## pair of neutral Sc and Re atoms in vacuum, lowest electronic state found, relative to the separate atoms
scalar-relativistic ωB97M-V results
remark: not checked against measurements; lacks spin-orbit coupling, which matters here
pair interaction energy at an interatomic distance of 1 Å: 131.8 eV
pair interaction energy at an interatomic distance of 1.1 Å: 80.05 eV
pair interaction energy at an interatomic distance of 1.2 Å: 48.34 eV
pair interaction energy at an interatomic distance of 1.3 Å: 28.52 eV
pair interaction energy at an interatomic distance of 1.4 Å: 16.26 eV
pair interaction energy at an interatomic distance of 1.5 Å: 8.954 eV

## an isolated pair of neutral Si and V atoms, lowest electronic state found, relative to the separate atoms
scalar-relativistic r2SCAN results
remark: not checked against measurements
pair interaction energy at an interatomic distance of 0.15 Å: 11082.0 eV
pair interaction energy at an interatomic distance of 0.2 Å: 6337.8 eV
pair interaction energy at an interatomic distance of 0.25 Å: 4024.7 eV
pair interaction energy at an interatomic distance of 0.3 Å: 2738.2 eV
pair interaction energy at an interatomic distance of 0.35 Å: 1863.6 eV
pair interaction energy at an interatomic distance of 0.4 Å: 1302.4 eV

## pair of neutral Ru and Ir atoms in vacuum, lowest electronic state found, relative to the separate atoms
scalar-relativistic LDA results
remark: not checked against measurements; lacks spin-orbit coupling, which matters here
pair interaction energy at an interatomic distance of 1.1 Å: 140.0 eV
pair interaction energy at an interatomic distance of 1.2 Å: 81.77 eV
pair interaction energy at an interatomic distance of 1.3 Å: 46.13 eV
pair interaction energy at an interatomic distance of 1.4 Å: 24.37 eV
pair interaction energy at an interatomic distance of 1.5 Å: 11.23 eV
pair interaction energy at an interatomic distance of 1.6 Å: 3.413 eV

## an isolated pair of neutral Be and Hf atoms, lowest electronic state found, relative to the separate atoms
scalar-relativistic CCSD(T) results
remark: not checked against measurements; lacks spin-orbit coupling, which matters here
pair interaction energy at an interatomic distance of 2.2 Å: -0.118 eV